formula, symmetry, functional, result
HfAu9, C2/m, r2SCAN meta-GGA, bulk modulus 156 GPa
K3Na2TlBr6, C2/m, r2SCAN+rVV10, valence-band separation E_v1 − E_v2 0.83 eV